Simulation summary

We ran r2SCAN on the (001) facet of GeHfMo (space group Pnma, #62) (8.3 Å thick film) and found that its mean distance to the nearest neighbour is 2.627 Å, its distance between the film's outermost nuclei is 6.640 Å and its shortest distance between two atoms is 2.550 Å.
When a two-dimensional (2D) nanosheet of AsP$_3$ (space group Cm, #8) (4L) is calculated with r2SCAN+D3(BJ), the mean distance to the nearest neighbour is 2.274 Å, the height between the outermost atoms is 15.19 Å and the mean spacing of the layers is 4.619 Å.
We ran HSE06 on the (110) facet of F$_2$Ra (space group Fm$\bar{3}$m, #225) (11.2 Å thick film) and found that its mean distance to the nearest neighbour is 2.695 Å, its distance between the film's outermost nuclei is 8.845 Å and its shortest distance between two atoms is 2.645 Å.
We ran HSE06 on the (010) facet of BeS$_2$Zn (space group Pmn2$_1$, #31) (21.7 Å thick film) and found that its mean distance to the nearest neighbour is 2.148 Å, its distance between the film's outermost nuclei is 20.12 Å and its shortest distance between two atoms is 2.081 Å.